Fe2Al3Si(111) surface [Fd-3m] by r2SCAN → work function 4.44 eV
α-sodium aluminate by r2SCAN → B0 150 GPa
Nb2Ni [P42/mnm] by r2SCAN → B0 195 GPa
BeTiGeO5 [Pnma] by HSE06 → calculated VBM–CBM gap 4.11 eV
4H-zinc sulfide by r2SCAN → density ρ 4.13 g cm⁻³, E_compound − E_competing phases -599 meV per atom, cohesive energy per atom 3.18 eV atom⁻¹ [experiment: ZnS (phase not stated): cohesive energy 145.8 kcal/mol; ZnS (α, P63mc): density 4.087 g/cm³]
MgAs2Te2Se2 [R-3m] by vdW-DF-cx → volume per atom 24.5 A^3/atom
La2LuYTi4O10S4 [Amm2] by r2SCAN → ΔEf -3.17 eV atom⁻¹
2H-molybdenum disulfide, gap: own, wavelength: 365, period: 100, width: 30, height: 150 by r2SCAN+rVV10, with independent particles → n (film, λ = 365 nm) 2.96, film extinction coefficient at 365 nm 2.16
ferric oxide (Fe2O3) [Imm2], temperature: 300 by Boltzmann equation in PET-OMat, on a structure that the potential relaxed and DFT didn't (remark: without scattering by spins) → b-axis lattice thermal conductivity at 300 K (machine-learned interatomic potential, phonon BTE) 3.81 W/m·K, MLIP-based BTE lattice thermal conductivity along c at 300 K 3.98 W/m·K [experiment: Fe2O3 (haematite, R-3c): thermal conductivity 12.1 W/(m K) (single crystal, along c, 298 K)]
Ni3Ga5Ge [P3m1] by r2SCAN → volume per atom 14.8 A^3/atom
Cs2AlTiO3N [R3] by DD-RSH-CAM with spin-orbit coupling → calculated excess of the smallest direct bandgap over the fundamental bandgap at the DD-RSH-CAM level 0.00 eV
InGaS2 [R3m] by r2SCAN+rVV10 → density ρ 4.33 g cm⁻³, E_compound − E_competing phases 44 meV per atom, cohesive energy per atom 3.65 eV atom⁻¹